Simulation summary

Within PBE, Al₂Ga₂PdGe (space group R3m) is found to have a DOS within ~0.2 eV of EF of 0.300 states/eV per atom.
Within PBEsol, the (11-20) surface of CdSnAs2 (space group R-3m) (6.0 Å film) is found to have a DOS within ~0.2 eV of EF of 0.751 states/eV per atom.
Within PBEsol, an InNi₂Sb(100) slab (space group Pmn2₁) (3.8-Å-thick slab) is found to have a DOS within ~0.2 eV of EF of 0.745 states/eV per atom.
an In₂ZrHf(010) slab (space group P2₁/m) (10.2-Å-thick slab) was studied in LDA, where its DOS within ~0.2 eV of EF equals 0.790 states/eV per atom.